SevenNet-0 (machine-learned potential) predicts that GeZrO4 (space group Cmmm) has a G_Hill of 96.62 GPa, a Young's modulus E in the Hill approximation of 248.9 GPa, an isotropic Poisson ratio (VRH) of 0.288, a polycrystalline longitudinal sound velocity of 7.695 km s⁻¹, an isotropic aggregate VS of 4.197 km s⁻¹ and an elastic Debye temperature θD of 617.5 K.
SevenNet-0 (machine-learned potential) gives Nb4CN3 (space group Pmmm) a G_Hill of 69.13 GPa and a Young's modulus E in the Hill approximation of 192.4 GPa.
LDA predicts that SnSe2 (tin diselenide) (space group P6_3mc) (constrained to the SnS2 lattice) has a G_Hill of 36.34 GPa, a Young's modulus E in the Hill approximation of 95.19 GPa, a stiffness matrix element C11 of 163.1 GPa, a stiffness matrix element C12 of 68.67 GPa, a stiffness matrix element C13 of 52.13 GPa and a stiffness matrix element C33 of 103.5 GPa.
MACE-MPA-0 (machine-learned potential) gives YPbPS (space group P4/mmm) a G_Hill of 34.38 GPa, a Young's modulus E in the Hill approximation of 88.24 GPa, a stiffness matrix element C11 of 111.5 GPa, a stiffness matrix element C12 of 69.75 GPa, a stiffness matrix element C13 of 25.70 GPa and a stiffness matrix element C33 of 146.0 GPa.
PBE gives BaSrHf2O6 (space group Fm-3m) a G_Hill of 101.8 GPa, a Young's modulus E in the Hill approximation of 251.6 GPa, a stiffness matrix element C11 of 323.3 GPa, a stiffness matrix element C12 of 75.95 GPa and a stiffness matrix element C44 of 89.40 GPa.
EAM (force field) predicts that PdCo3 (space group Cmmm) has a G_Hill of 58.60 GPa, a Young's modulus E in the Hill approximation of 158.1 GPa, an isotropic Poisson ratio (VRH) of 0.349, a polycrystalline longitudinal sound velocity of 5.141 km s⁻¹, an isotropic aggregate VS of 2.475 km s⁻¹ and an elastic Debye temperature θD of 358.9 K.
SevenNet-0 (machine-learned potential) predicts that CoPdSi2 (space group P2_1) has a G_Hill of 40.86 GPa and a Young's modulus E in the Hill approximation of 114.0 GPa.
SevenNet-l3i5 (machine-learned potential) gives MgCdZn2O4 (space group P3m1) a G_Hill of 34.43 GPa, a Young's modulus E in the Hill approximation of 93.85 GPa, a stiffness matrix element C11 of 157.5 GPa, a stiffness matrix element C12 of 89.82 GPa, a stiffness matrix element C13 of 86.42 GPa and a stiffness matrix element C33 of 189.7 GPa.
PET-OMat-S (machine-learned potential) predicts that AuNiSn2 (space group P3m1) has a G_Hill of 29.72 GPa, a Young's modulus E in the Hill approximation of 80.25 GPa, a stiffness matrix element C11 of 114.5 GPa, a stiffness matrix element C12 of 73.39 GPa, a stiffness matrix element C13 of 70.88 GPa and a stiffness matrix element C33 of 148.4 GPa.
PET-MAD-S 1.6 (machine-learned potential) gives Ag2FBr (space group R-3m) a G_Hill of 10.91 GPa, a Young's modulus E in the Hill approximation of 30.60 GPa, a stiffness matrix element C11 of 81.22 GPa, a stiffness matrix element C12 of 59.09 GPa, a stiffness matrix element C13 of 43.38 GPa and a stiffness matrix element C33 of 49.77 GPa.
GFN1-xTB (tight binding) predicts that zinc-blende indium phosphide (space group F-43m) has a G_Hill of 25.97 GPa, a Young's modulus E in the Hill approximation of 69.11 GPa, a stiffness matrix element C11 of 91.39 GPa, a stiffness matrix element C12 of 56.35 GPa, a stiffness matrix element C44 of 33.80 GPa and an isotropic Poisson ratio (VRH) of 0.331. Measurements on it find a shear modulus of 36.5 GPa (zincblende, isotropic polycrystal average), a Young's modulus of 92 GPa (zincblende, single crystal, 300 K, any direction within (111) plane, derived from measured elastic constants, ultrasound velocity), a C11 of 102.2 GPa (single crystal, 298 K), a C12 of 56.1 GPa (zincblende, 300 K), a C44 of 46 GPa (cubic ZnS structure) and a Poisson's ratio of 0.36.
PBEsol gives SnOS (space group P2_13) a G_Hill of 19.17 GPa, a Young's modulus E in the Hill approximation of 54.30 GPa, a stiffness matrix element C11 of 134.3 GPa, a stiffness matrix element C12 of 95.37 GPa and a stiffness matrix element C44 of 18.98 GPa.
SevenNet-l3i5 (machine-learned potential) gives Bi2ScAlO6 (space group R3) a G_Hill of 54.98 GPa, a Young's modulus E in the Hill approximation of 140.8 GPa, a stiffness matrix element C11 of 220.0 GPa, a stiffness matrix element C12 of 106.3 GPa, a stiffness matrix element C13 of 47.13 GPa and a stiffness matrix element C33 of 155.8 GPa.
spline MEAM (force field) predicts that silicon-III has a G_Hill of 83.09 GPa, a Young's modulus E in the Hill approximation of 213.4 GPa, a relative energy E_rel (reference: Cmcm structure) of -35.09 meV per atom, an isotropic Poisson ratio (VRH) of 0.284, a calculated Vickers hardness (empirical relation) of 12.55 GPa and a polycrystalline longitudinal sound velocity of 10.08 km s⁻¹. In experiments on Si (Fd-3m), the shear modulus is 65.97 GPa (298 K, quasi-isotropic), the Young's modulus is 163 GPa, the Poisson's ratio is 0.279, the Knoop hardness is 1100 kgf/mm², or 10.79 GPa (298 K) and the longitudinal speed of sound is 8.43 km/s (approximate).
MACE-MPA-0 (machine-learned potential) gives Sr2ZrHfO6 (space group Pmm2) a G_Hill of 59.92 GPa, a Young's modulus E in the Hill approximation of 157.6 GPa, an isotropic Poisson ratio (VRH) of 0.315, a polycrystalline longitudinal sound velocity of 5.995 km s⁻¹, an isotropic aggregate VS of 3.117 km s⁻¹ and an elastic Debye temperature θD of 425.3 K.
CHGNet 0.3.0 (machine-learned potential) gives cubic lead zirconate (space group Pm-3m) a G_Hill of 41.22 GPa, a Young's modulus E in the Hill approximation of 114.6 GPa, a stiffness matrix element C11 of 267.6 GPa, a stiffness matrix element C12 of 127.4 GPa, a stiffness matrix element C44 of 28.46 GPa and an isotropic Poisson ratio (VRH) of 0.390. Experiment gives PbZrO3 (Pm-3m) a C11 of 180 GPa (cubic perovskite, single crystal, paraelectric phase, just above Tc, slightly clamped, Brillouin light scattering) and a C44 of 62.6 GPa (cubic perovskite, single crystal, paraelectric phase, close to the antiferroelectric transition temperature, Brillouin light scattering).
SevenNet-0 (machine-learned potential) gives Hf2SiN4 (space group Cc) a G_Hill of 78.48 GPa, a Young's modulus E in the Hill approximation of 203.9 GPa, an isotropic Poisson ratio (VRH) of 0.299, a polycrystalline longitudinal sound velocity of 5.557 km s⁻¹, an isotropic aggregate VS of 2.976 km s⁻¹ and an elastic Debye temperature θD of 434.6 K.
MACE-MPA-0 (machine-learned potential) gives CoAuIn3 (space group P3m1) a G_Hill of 34.06 GPa, a Young's modulus E in the Hill approximation of 90.25 GPa, a stiffness matrix element C11 of 124.7 GPa, a stiffness matrix element C12 of 67.18 GPa, a stiffness matrix element C13 of 57.37 GPa and a stiffness matrix element C33 of 162.4 GPa.
PBEsol gives In3P2As (space group Imm2) a G_Hill of 30.34 GPa, a Young's modulus E in the Hill approximation of 78.42 GPa, an isotropic Poisson ratio (VRH) of 0.292, a calculated Vickers hardness (empirical relation) of 4.581 GPa and a polycrystalline longitudinal sound velocity of 4.517 km s⁻¹.
MACE-MPA-0+D3(BJ) (machine-learned potential) gives In4TeSe2S (space group R3m) a G_Hill of 11.73 GPa, a Young's modulus E in the Hill approximation of 30.04 GPa, a stiffness matrix element C11 of 56.08 GPa, a stiffness matrix element C12 of 20.24 GPa, a stiffness matrix element C13 of 9.82 GPa and a stiffness matrix element C33 of 28.48 GPa.
SevenNet-l3i5 (machine-learned potential) gives KLiTa2O6 (space group Cmmm) a G_Hill of 98.40 GPa, a Young's modulus E in the Hill approximation of 237.8 GPa, an isotropic Poisson ratio (VRH) of 0.208, a polycrystalline longitudinal sound velocity of 6.368 km s⁻¹, an isotropic aggregate VS of 3.865 km s⁻¹ and an elastic Debye temperature θD of 544.9 K.
r2SCAN+rVV10 predicts that Sr2CuTeO6 (space group I4/m) has a G_Hill of 57.54 GPa, a Young's modulus E in the Hill approximation of 151.6 GPa, a stiffness matrix element C11 of 264.8 GPa, a stiffness matrix element C12 of 90.40 GPa, a stiffness matrix element C13 of 100.2 GPa and a stiffness matrix element C33 of 164.7 GPa.
PBE gives AlIn2GaO6 (space group P-6m2) a G_Hill of 79.70 GPa, a Young's modulus E in the Hill approximation of 207.6 GPa, a stiffness matrix element C11 of 269.4 GPa, a stiffness matrix element C12 of 137.0 GPa and a stiffness matrix element C13 of 122.7 GPa.
PET-OMat-S (machine-learned potential) predicts that Mg14ZnIn (space group Amm2) has a G_Hill of 17.00 GPa, a Young's modulus E in the Hill approximation of 43.77 GPa, an isotropic Poisson ratio (VRH) of 0.287, a polycrystalline longitudinal sound velocity of 4.846 km s⁻¹, an isotropic aggregate VS of 2.646 km s⁻¹ and an elastic Debye temperature θD of 312.4 K.
SevenNet-0 (machine-learned potential) gives Ga4Al2N5As (space group P3m1) a G_Hill of 42.42 GPa, a Young's modulus E in the Hill approximation of 112.8 GPa, a stiffness matrix element C11 of 224.2 GPa, a stiffness matrix element C12 of 100.7 GPa, a stiffness matrix element C13 of 53.82 GPa and a stiffness matrix element C33 of 156.2 GPa.
PBE predicts that In4Sb3Bi (space group P-4m2) (remark: doubtful) has a G_Hill of 12.97 GPa, a Young's modulus E in the Hill approximation of 34.62 GPa, a stiffness matrix element C11 of 57.73 GPa, a stiffness matrix element C12 of 18.19 GPa, a stiffness matrix element C13 of 28.80 GPa and a stiffness matrix element C33 of 46.53 GPa.
PET-OMat-S (machine-learned potential) predicts that Sc2GaN3 (space group P-3m1) has a G_Hill of 89.75 GPa, a Young's modulus E in the Hill approximation of 233.8 GPa, a stiffness matrix element C11 of 380.1 GPa, a stiffness matrix element C12 of 128.6 GPa, a stiffness matrix element C13 of 93.46 GPa and a stiffness matrix element C33 of 384.5 GPa.
PET-OMAD-S (machine-learned potential) gives SnReTe4 (space group P2/m) (remark: doubtful: it relaxed to a cell whose proportions differ from the given one's by over 8%) a G_Hill of 17.65 GPa, a Young's modulus E in the Hill approximation of 46.21 GPa, an isotropic Poisson ratio (VRH) of 0.309, a polycrystalline longitudinal sound velocity of 2.796 km s⁻¹, an isotropic aggregate VS of 1.470 km s⁻¹ and an elastic Debye temperature θD of 161.9 K.
Stillinger-Weber (force field) gives Hg2SSe (space group Cm) a G_Hill of 21.29 GPa, a Young's modulus E in the Hill approximation of 57.06 GPa, a largest normal-mode wavenumber at the simulation cell's Brillouin-zone center of 337.8 cm⁻¹, an isotropic Poisson ratio (VRH) of 0.340, a polycrystalline longitudinal sound velocity of 3.312 km s⁻¹ and an isotropic aggregate VS of 1.631 km s⁻¹.
SevenNet-l3i5 (machine-learned potential) gives Th3Pb2 (space group P4/mbm) a G_Hill of 21.18 GPa, a Young's modulus E in the Hill approximation of 57.94 GPa, a stiffness matrix element C11 of 98.30 GPa, a stiffness matrix element C12 of 60.84 GPa, a stiffness matrix element C13 of 65.73 GPa and a stiffness matrix element C33 of 79.40 GPa.
PBE+D3(BJ) predicts that TlIn2P3 (space group P3m1) (remark: doubtful) has a G_Hill of 26.78 GPa, a Young's modulus E in the Hill approximation of 69.92 GPa, a stiffness matrix element C11 of 101.9 GPa, a stiffness matrix element C12 of 44.12 GPa, a stiffness matrix element C13 of 33.85 GPa and a stiffness matrix element C33 of 111.5 GPa.
MACE-MPA-0+D3(BJ) (machine-learned potential) gives AgCuSe (space group Cmcm) a G_Hill of 16.40 GPa, a Young's modulus E in the Hill approximation of 43.72 GPa, an isotropic Poisson ratio (VRH) of 0.333, a polycrystalline longitudinal sound velocity of 3.018 km s⁻¹, an isotropic aggregate VS of 1.511 km s⁻¹ and an elastic Debye temperature θD of 188.2 K.